| Formula | Symmetry | System | Method | Total spin moment per cell [μ_B] | Maximum local spin moment [μ_B] |
|---|---|---|---|---|---|
| LiSrCuF6 | P312 | O substituting for F, 1 in 18 | r2SCAN meta-GGA | 7 | 1.238 |